Ni3P (I-4)
functional: DFT (r2SCAN)
vibrational contribution to the free energy at 50 K: 42 meV/atom
vibrational contribution to the free energy at 100 K: 40 meV/atom
vibrational contribution to the free energy at 200 K: 27 meV/atom
vibrational contribution to the free energy at 298 K: 4 meV/atom
vibrational contribution to the free energy at 600 K: -107 meV/atom
vibrational contribution to the free energy at 1000 K: -314 meV/atom

monoclinic InGaAl2O6 (C2/c)
functional: DFT (r2SCAN)
vibrational contribution to the free energy at 50 K: 79 meV/atom
vibrational contribution to the free energy at 100 K: 78 meV/atom
vibrational contribution to the free energy at 200 K: 71 meV/atom
vibrational contribution to the free energy at 298 K: 57 meV/atom
vibrational contribution to the free energy at 600 K: -18 meV/atom
vibrational contribution to the free energy at 1000 K: -170 meV/atom

mixed-valence perovskite CsAuBr3
functional: r²SCAN+rVV10
vibrational contribution to the free energy at 50 K: 14 meV/atom
vibrational contribution to the free energy at 100 K: 3 meV/atom
vibrational contribution to the free energy at 200 K: -34 meV/atom
vibrational contribution to the free energy at 298 K: -82 meV/atom
vibrational contribution to the free energy at 600 K: -275 meV/atom
vibrational contribution to the free energy at 1000 K: -591 meV/atom

Na3LiPb2O6 (C2/m)
functional: DFT (r2SCAN)
vibrational contribution to the free energy at 50 K: 52 meV/atom
vibrational contribution to the free energy at 100 K: 50 meV/atom
vibrational contribution to the free energy at 200 K: 39 meV/atom
vibrational contribution to the free energy at 298 K: 19 meV/atom
vibrational contribution to the free energy at 600 K: -82 meV/atom
vibrational contribution to the free energy at 1000 K: -272 meV/atom

monoclinic Rb2Ba3Cu2Sb2S10 (C2/m)
functional: r²SCAN+rVV10
vibrational contribution to the free energy at 50 K: 28 meV/atom
vibrational contribution to the free energy at 100 K: 22 meV/atom
vibrational contribution to the free energy at 200 K: -1 meV/atom
vibrational contribution to the free energy at 298 K: -36 meV/atom
vibrational contribution to the free energy at 600 K: -184 meV/atom
vibrational contribution to the free energy at 1000 K: -440 meV/atom

tetragonal Sr2FeO3Br (P4/nmm)
functional: r²SCAN+U+rVV10
vibrational contribution to the free energy at 50 K: 47 meV/atom
vibrational contribution to the free energy at 100 K: 44 meV/atom
vibrational contribution to the free energy at 200 K: 30 meV/atom
vibrational contribution to the free energy at 298 K: 6 meV/atom
vibrational contribution to the free energy at 600 K: -105 meV/atom
vibrational contribution to the free energy at 1000 K: -311 meV/atom

Ba2CaWO6 (C2/m)
functional: DFT (r2SCAN)
vibrational contribution to the free energy at 50 K: 55 meV/atom
vibrational contribution to the free energy at 100 K: 52 meV/atom
vibrational contribution to the free energy at 200 K: 38 meV/atom
vibrational contribution to the free energy at 298 K: 15 meV/atom
vibrational contribution to the free energy at 600 K: -92 meV/atom
vibrational contribution to the free energy at 1000 K: -290 meV/atom

monoclinic KHoBeF6 (P21/m)
functional: DFT (r2SCAN)
vibrational contribution to the free energy at 50 K: 57 meV/atom
vibrational contribution to the free energy at 100 K: 55 meV/atom
vibrational contribution to the free energy at 200 K: 43 meV/atom
vibrational contribution to the free energy at 298 K: 22 meV/atom
vibrational contribution to the free energy at 600 K: -80 meV/atom
vibrational contribution to the free energy at 1000 K: -272 meV/atom

orthorhombic MgSO4 (Pnma)
functional: DFT (r2SCAN)
vibrational contribution to the free energy at 50 K: 97 meV/atom
vibrational contribution to the free energy at 100 K: 96 meV/atom
vibrational contribution to the free energy at 200 K: 89 meV/atom
vibrational contribution to the free energy at 298 K: 76 meV/atom
vibrational contribution to the free energy at 600 K: 6 meV/atom
vibrational contribution to the free energy at 1000 K: -137 meV/atom

tetragonal NaInTe2 (I4/mcm)
functional: r²SCAN+rVV10
vibrational contribution to the free energy at 50 K: 16 meV/atom
vibrational contribution to the free energy at 100 K: 7 meV/atom
vibrational contribution to the free energy at 200 K: -25 meV/atom
vibrational contribution to the free energy at 298 K: -70 meV/atom
vibrational contribution to the free energy at 600 K: -250 meV/atom
vibrational contribution to the free energy at 1000 K: -549 meV/atom

ZrMn6Ge6 (P6/mmm)
functional: DFT (r2SCAN)
vibrational contribution to the free energy at 50 K: 37 meV/atom
vibrational contribution to the free energy at 100 K: 35 meV/atom
vibrational contribution to the free energy at 200 K: 20 meV/atom
vibrational contribution to the free energy at 298 K: -5 meV/atom
vibrational contribution to the free energy at 600 K: -123 meV/atom
vibrational contribution to the free energy at 1000 K: -338 meV/atom

tetragonal ZrTiN2 (P4/mmm)
functional: DFT (r2SCAN)
vibrational contribution to the free energy at 50 K: 64 meV/atom
vibrational contribution to the free energy at 100 K: 63 meV/atom
vibrational contribution to the free energy at 200 K: 55 meV/atom
vibrational contribution to the free energy at 298 K: 40 meV/atom
vibrational contribution to the free energy at 600 K: -44 meV/atom
vibrational contribution to the free energy at 1000 K: -211 meV/atom

Nb4SiTe4 (Pbam)
functional: r²SCAN+rVV10
vibrational contribution to the free energy at 50 K: 33 meV/atom
vibrational contribution to the free energy at 100 K: 29 meV/atom
vibrational contribution to the free energy at 200 K: 10 meV/atom
vibrational contribution to the free energy at 298 K: -19 meV/atom
vibrational contribution to the free energy at 600 K: -152 meV/atom
vibrational contribution to the free energy at 1000 K: -388 meV/atom

monoclinic Mg4W2O9 (C2/c)
functional: r²SCAN+U
vibrational contribution to the free energy at 50 K: 72 meV/atom
vibrational contribution to the free energy at 100 K: 71 meV/atom
vibrational contribution to the free energy at 200 K: 64 meV/atom
vibrational contribution to the free energy at 298 K: 50 meV/atom
vibrational contribution to the free energy at 600 K: -28 meV/atom
vibrational contribution to the free energy at 1000 K: -185 meV/atom

InGa3N4 (P3m1)
functional: DFT (r2SCAN)
vibrational contribution to the free energy at 50 K: 73 meV/atom
vibrational contribution to the free energy at 100 K: 71 meV/atom
vibrational contribution to the free energy at 200 K: 63 meV/atom
vibrational contribution to the free energy at 298 K: 48 meV/atom
vibrational contribution to the free energy at 600 K: -33 meV/atom
vibrational contribution to the free energy at 1000 K: -194 meV/atom

NdSe2 (P21/c)
functional: r²SCAN+rVV10
vibrational contribution to the free energy at 50 K: 23 meV/atom
vibrational contribution to the free energy at 100 K: 18 meV/atom
vibrational contribution to the free energy at 200 K: -6 meV/atom
vibrational contribution to the free energy at 298 K: -41 meV/atom
vibrational contribution to the free energy at 600 K: -194 meV/atom
vibrational contribution to the free energy at 1000 K: -455 meV/atom

monoclinic BaTiO3 (C2/c)
functional: DFT (r2SCAN)
vibrational contribution to the free energy at 50 K: 60 meV/atom
vibrational contribution to the free energy at 100 K: 57 meV/atom
vibrational contribution to the free energy at 200 K: 45 meV/atom
vibrational contribution to the free energy at 298 K: 25 meV/atom
vibrational contribution to the free energy at 600 K: -74 meV/atom
vibrational contribution to the free energy at 1000 K: -261 meV/atom

tetragonal MgHg3Te4 (I-42m)
functional: r²SCAN+rVV10
vibrational contribution to the free energy at 50 K: 16 meV/atom
vibrational contribution to the free energy at 100 K: 6 meV/atom
vibrational contribution to the free energy at 200 K: -30 meV/atom
vibrational contribution to the free energy at 298 K: -76 meV/atom
vibrational contribution to the free energy at 600 K: -264 meV/atom
vibrational contribution to the free energy at 1000 K: -572 meV/atom

Sc5As4Te (Immm)
functional: DFT (r2SCAN)
vibrational contribution to the free energy at 50 K: 32 meV/atom
vibrational contribution to the free energy at 100 K: 29 meV/atom
vibrational contribution to the free energy at 200 K: 13 meV/atom
vibrational contribution to the free energy at 298 K: -15 meV/atom
vibrational contribution to the free energy at 600 K: -143 meV/atom
vibrational contribution to the free energy at 1000 K: -371 meV/atom

β-NiC2O4
functional: r²SCAN+U
vibrational contribution to the free energy at 50 K: 117 meV/atom
vibrational contribution to the free energy at 100 K: 116 meV/atom
vibrational contribution to the free energy at 200 K: 110 meV/atom
vibrational contribution to the free energy at 298 K: 98 meV/atom
vibrational contribution to the free energy at 600 K: 34 meV/atom
vibrational contribution to the free energy at 1000 K: -98 meV/atom

tetragonal Ca3MgS4 (P4/mmm)
functional: DFT (r2SCAN)
vibrational contribution to the free energy at 50 K: 37 meV/atom
vibrational contribution to the free energy at 100 K: 34 meV/atom
vibrational contribution to the free energy at 200 K: 20 meV/atom
vibrational contribution to the free energy at 298 K: -6 meV/atom
vibrational contribution to the free energy at 600 K: -125 meV/atom
vibrational contribution to the free energy at 1000 K: -342 meV/atom

monoclinic GdLu3S6 (P21/m)
functional: DFT (r2SCAN)
vibrational contribution to the free energy at 50 K: 34 meV/atom
vibrational contribution to the free energy at 100 K: 30 meV/atom
vibrational contribution to the free energy at 200 K: 13 meV/atom
vibrational contribution to the free energy at 298 K: -16 meV/atom
vibrational contribution to the free energy at 600 K: -145 meV/atom
vibrational contribution to the free energy at 1000 K: -376 meV/atom

monoclinic Mn2CrSe6 (C2/m)
functional: r²SCAN+rVV10
vibrational contribution to the free energy at 50 K: 30 meV/atom
vibrational contribution to the free energy at 100 K: 26 meV/atom
vibrational contribution to the free energy at 200 K: 7 meV/atom
vibrational contribution to the free energy at 298 K: -23 meV/atom
vibrational contribution to the free energy at 600 K: -158 meV/atom
vibrational contribution to the free energy at 1000 K: -397 meV/atom

hexagonal Nd3CuSiS7 (P63)
functional: DFT (r2SCAN)
vibrational contribution to the free energy at 50 K: 40 meV/atom
vibrational contribution to the free energy at 100 K: 37 meV/atom
vibrational contribution to the free energy at 200 K: 21 meV/atom
vibrational contribution to the free energy at 298 K: -5 meV/atom
vibrational contribution to the free energy at 600 K: -125 meV/atom
vibrational contribution to the free energy at 1000 K: -342 meV/atom

tetragonal BaSrCu2Se2F2 (P4mm)
functional: DFT (r2SCAN)
vibrational contribution to the free energy at 50 K: 26 meV/atom
vibrational contribution to the free energy at 100 K: 20 meV/atom
vibrational contribution to the free energy at 200 K: -3 meV/atom
vibrational contribution to the free energy at 298 K: -38 meV/atom
vibrational contribution to the free energy at 600 K: -188 meV/atom
vibrational contribution to the free energy at 1000 K: -447 meV/atom

tetragonal La2O2Te (I4/mmm)
functional: DFT (r2SCAN)
vibrational contribution to the free energy at 50 K: 39 meV/atom
vibrational contribution to the free energy at 100 K: 35 meV/atom
vibrational contribution to the free energy at 200 K: 17 meV/atom
vibrational contribution to the free energy at 298 K: -11 meV/atom
vibrational contribution to the free energy at 600 K: -137 meV/atom
vibrational contribution to the free energy at 1000 K: -364 meV/atom

Ti3B2 (P4/mbm)
functional: DFT (r2SCAN)
vibrational contribution to the free energy at 50 K: 64 meV/atom
vibrational contribution to the free energy at 100 K: 64 meV/atom
vibrational contribution to the free energy at 200 K: 57 meV/atom
vibrational contribution to the free energy at 298 K: 42 meV/atom
vibrational contribution to the free energy at 600 K: -39 meV/atom
vibrational contribution to the free energy at 1000 K: -202 meV/atom

cubic Sr3BiN (Pm-3m)
functional: r²SCAN+rVV10
vibrational contribution to the free energy at 50 K: 26 meV/atom
vibrational contribution to the free energy at 100 K: 20 meV/atom
vibrational contribution to the free energy at 200 K: -6 meV/atom
vibrational contribution to the free energy at 298 K: -42 meV/atom
vibrational contribution to the free energy at 600 K: -197 meV/atom
vibrational contribution to the free energy at 1000 K: -461 meV/atom

BiRhS (P213)
functional: DFT (r2SCAN)
vibrational contribution to the free energy at 50 K: 34 meV/atom
vibrational contribution to the free energy at 100 K: 31 meV/atom
vibrational contribution to the free energy at 200 K: 14 meV/atom
vibrational contribution to the free energy at 298 K: -14 meV/atom
vibrational contribution to the free energy at 600 K: -142 meV/atom
vibrational contribution to the free energy at 1000 K: -370 meV/atom

orthorhombic BaFe2Se3 (Pmc21)
functional: r²SCAN+rVV10
vibrational contribution to the free energy at 50 K: 26 meV/atom
vibrational contribution to the free energy at 100 K: 20 meV/atom
vibrational contribution to the free energy at 200 K: -5 meV/atom
vibrational contribution to the free energy at 298 K: -40 meV/atom
vibrational contribution to the free energy at 600 K: -193 meV/atom
vibrational contribution to the free energy at 1000 K: -455 meV/atom

stibnite (Sb2S3)
functional: r²SCAN+rVV10
vibrational contribution to the free energy at 50 K: 31 meV/atom
vibrational contribution to the free energy at 100 K: 26 meV/atom
vibrational contribution to the free energy at 200 K: 5 meV/atom
vibrational contribution to the free energy at 298 K: -27 meV/atom
vibrational contribution to the free energy at 600 K: -167 meV/atom
vibrational contribution to the free energy at 1000 K: -412 meV/atom

CuFeF6 (R-3)
functional: r²SCAN+U
vibrational contribution to the free energy at 50 K: 56 meV/atom
vibrational contribution to the free energy at 100 K: 55 meV/atom
vibrational contribution to the free energy at 200 K: 45 meV/atom
vibrational contribution to the free energy at 298 K: 26 meV/atom
vibrational contribution to the free energy at 600 K: -68 meV/atom
vibrational contribution to the free energy at 1000 K: -249 meV/atom